zinc-blende BP
functional: PBEsol
lattice parameter a: 4.521 angstrom
mass density: 3.004 g/cm^3
mean nearest-neighbour (NN) spacing: 1.958 angstrom
measured: a = 4.538 Å (zincblende, 298 K), density 2.97 g/cm³ (sphalerite, theoretical (X-ray) density)

Ir2AgTi (space group P4/mmm, No. 123), on the lattice of TiAgAl2
functional: PBEsol
in-plane ρ_0 × λ (⊥ c): 9.115 10⁻¹⁶ Ω m²
product of resistivity and electron mean free path along the c direction: 15.02 10⁻¹⁶ Ω m²

LiF (space group Fm-3m)
functional: r2SCAN
electron effective mass: 0.88 m0

NiAl (space group R-3m, No. 166), on the lattice of AlCu
functional: PBEsol
average DOS within approximately ±0.2 eV of the Fermi level: 0.474 states/eV per atom
Fermi-surface average of v_F: 5.568 10⁵ m/s
maximum atom-resolved spin moment: 0.000 μB